With PET-OMAD-S (machine-learned potential), we obtain for BeAg2SnTe4 (I-42m, no. 121) a lowest q = 0 optical phonon frequency ν_opt (minus sign if imaginary) of 41.63 cm⁻¹.
Calculations on Sn3Ge8Pb (P3m1, no. 156) with DFT (PBEsol) yield a lowest q = 0 optical phonon frequency ν_opt (minus sign if imaginary) of 23.74 cm⁻¹.
With SevenNet-0 (machine-learned potential), we obtain for Co6Zn3Si2Ge (Cmmm, no. 65) (+2% biaxial strain in (001), no Poisson relaxation) a lowest q = 0 optical phonon frequency ν_opt (minus sign if imaginary) of 70.56 cm⁻¹.
Calculations on TiWNiAl (F-43m, no. 216) with r2SCAN meta-GGA yield a lowest q = 0 optical phonon frequency ν_opt (minus sign if imaginary) of 166.9 cm⁻¹.
Calculations on Co2AgAl (P3m1, no. 156) (+2% strain along the [1-100] axis, no transverse cell relaxation) with EAM (force field) yield a lowest q = 0 optical phonon frequency ν_opt (minus sign if imaginary) of 69.51 cm⁻¹.
With DFT (PBEsol), we obtain for HfAuAl (P63/mmc, no. 194) (at the lattice parameters of NbAuAl) a lowest q = 0 optical phonon frequency ν_opt (minus sign if imaginary) of 50.43 cm⁻¹.
Calculations on In2Ga2SSe3 (Pm, no. 6) (under biaxial strain of -2% in the (001) plane) with PET-OMat-S+D3(BJ) (machine-learned potential) yield a lowest q = 0 optical phonon frequency ν_opt (minus sign if imaginary) of 44.99 cm⁻¹.
Calculations on NbO (R-3m) with DFT (PBEsol) yield a lowest q = 0 optical phonon frequency ν_opt (minus sign if imaginary) of 252.8 cm⁻¹.
With DFT (PBEsol), we obtain for Ti4N2AsSb (P-6m2) a lowest q = 0 optical phonon frequency ν_opt (minus sign if imaginary) of 96.46 cm⁻¹, a phonon contribution to the basal-plane electrical resistivity at 300 K of 21.96 μΩ cm, a 300 K lattice-scattering resistivity along c of 27.92 μΩ cm, an electron-phonon interaction constant lambda of 0.398 and a mean free path of electrons at 300 K of 5.777 nm.
With SevenNet-0 (machine-learned potential), we obtain for kesterite-type MgCu2SnSe4 (under +4.5% shear between [110] and [001]) a lowest q = 0 optical phonon frequency ν_opt (minus sign if imaginary) of 47.14 cm⁻¹.
With HSE06 hybrid DFT, we obtain for BaRuAs (P4/nmm) (-2% biaxial strain in the (001) plane) a lowest q = 0 optical phonon frequency ν_opt (minus sign if imaginary) of 62.94 cm⁻¹.
With HSE06 hybrid DFT, we obtain for SrNiAuGa (R3m) a lowest q = 0 optical phonon frequency ν_opt (minus sign if imaginary) of 71.87 cm⁻¹.
With PET-MAD-S 1.6 (machine-learned potential), we obtain for Hg4CdS5 (R3m) a lowest q = 0 optical phonon frequency ν_opt (minus sign if imaginary) of 16.61 cm⁻¹, a directionally averaged lattice thermal conductivity κL at 300 K of 0.754 W m⁻¹ K⁻¹, a lattice thermal conductivity perpendicular to the c axis at 300 K of 0.808 W m⁻¹ K⁻¹, a phonon thermal conductivity along the c-axis at 300 K of 0.645 W m⁻¹ K⁻¹ and an average lattice thermal conductivity of the isotopically pure crystal at 300 K of 0.757 W m⁻¹ K⁻¹.
With DFT (PBEsol), we obtain for Ti4AlSiC2 (P-6m2, no. 187) a lowest q = 0 optical phonon frequency ν_opt (minus sign if imaginary) of 109.8 cm⁻¹, a phonon contribution to the basal-plane electrical resistivity at 300 K of 15.82 μΩ cm, a 300 K lattice-scattering resistivity along c of 27.03 μΩ cm, an electron-phonon interaction constant lambda of 0.222 and a mean free path of electrons at 300 K of 10.17 nm.
With DFT (PBEsol), we obtain for MgAl2O4 spinel (Fd-3m) a lowest q = 0 optical phonon frequency ν_opt (minus sign if imaginary) of 254.3 cm⁻¹, a directionally averaged lattice thermal conductivity κL at 300 K of 34.22 W m⁻¹ K⁻¹ and an average lattice thermal conductivity of the isotopically pure crystal at 300 K of 34.64 W m⁻¹ K⁻¹. As measured, it has a thermal conductivity of 14.6 W/(m K) (spinel, 298 K).
With HSE06 hybrid DFT, we obtain for MgCu2Ga (P4/mmm, no. 123) a lowest q = 0 optical phonon frequency ν_opt (minus sign if imaginary) of 78.46 cm⁻¹.
Calculations on Hf2Co (I4/mcm, no. 140) with r2SCAN meta-GGA yield a lowest q = 0 optical phonon frequency ν_opt (minus sign if imaginary) of 75.30 cm⁻¹.
Calculations on Mg2GaPN4 (Pmn21, no. 31) (under biaxial strain of +1.6% in the (001) plane) with r2SCAN+D3(BJ) yield a lowest q = 0 optical phonon frequency ν_opt (minus sign if imaginary) of 154.5 cm⁻¹, a mean clamped-ion dielectric constant of 4.392 and a zero-frequency electronic refractive index (directional average) of 2.096.
Calculations on Ba2Ag2Al (Immm, no. 71) with HSE06 hybrid DFT yield a lowest q = 0 optical phonon frequency ν_opt (minus sign if imaginary) of 64.17 cm⁻¹.
Calculations on Zn6TiO8 (Fm-3m) with optPBE-vdW yield a lowest q = 0 optical phonon frequency ν_opt (minus sign if imaginary) of 48.34 cm⁻¹.
Calculations on Ba2TiMnO6 (Fm-3m, no. 225) with HSE06 hybrid DFT (remark: not the ground state) yield a lowest q = 0 optical phonon frequency ν_opt (minus sign if imaginary) of -186.4 cm⁻¹.
Calculations on Ti6Ga2O (P-3m1, no. 164) with r2SCAN meta-GGA yield a lowest q = 0 optical phonon frequency ν_opt (minus sign if imaginary) of 86.54 cm⁻¹.
Calculations on ZrNi5 (Cmmm, no. 65) (+1.6% strain along the [010] axis, no transverse cell relaxation) with DFT (PBEsol) yield a lowest q = 0 optical phonon frequency ν_opt (minus sign if imaginary) of 135.0 cm⁻¹.
Calculations on HfSeH2 (Pmn21, no. 31) with PET-OMAD-S (machine-learned potential) yield a lowest q = 0 optical phonon frequency ν_opt (minus sign if imaginary) of 101.6 cm⁻¹.